DFT results

Sc3O (No. 167) was studied in LDA, where its calculated band gap Eg equals 0.0 eV.